Compound	Case	Functional	Remark	Result
isolated slab with 5 metal-atom layers built from bulk antipolar Pbca Hf₀.₅Zr₀.₅O₂ in the (100) orientation	indexed on a 10.0 × 5.2 × 5.1 Å cell, Hf and Zr in alternate planes, bare	r2SCAN+rVV10	this method missed its lab check	relative change in interlayer spacing from the bulk value for cation layers 1 and 2 (layer 1 at the face with the higher vacuum level) -0.5 %; relative change in interlayer spacing from the bulk value for cation layers 2 and 3 (layer 1 at the face with the higher vacuum level) -1.0 %; relative change in interlayer spacing from the bulk value for cation layers 3 and 4 (layer 1 at the face with the higher vacuum level) 0.2 %; relative change in interlayer spacing from the bulk value for cation layers 4 and 5 (layer 1 at the face with the higher vacuum level) -2.2 %
free-standing (011) slab of polar orthorhombic (Pca21) HfO₂ with 8 cation layers	polar axis c, with 1 H2O taken up on each face per 37 Å² cell	r2SCAN+rVV10	not checked against measurements	relative change in interlayer spacing from the bulk value for cation layers 1 and 2 (layer 1 at the positive face of the polarisation) -18.7 %; relative change in interlayer spacing from the bulk value for cation layers 2 and 3 (layer 1 at the positive face of the polarisation) 10.9 %; relative change in interlayer spacing from the bulk value for cation layers 3 and 4 (layer 1 at the positive face of the polarisation) -3.2 %; relative change in interlayer spacing from the bulk value for cation layers 4 and 5 (layer 1 at the positive face of the polarisation) 5.0 %; relative change in interlayer spacing from the bulk value for cation layers 5 and 6 (layer 1 at the positive face of the polarisation) -4.1 %; relative change in interlayer spacing from the bulk value for cation layers 6 and 7 (layer 1 at the positive face of the polarisation) 7.0 %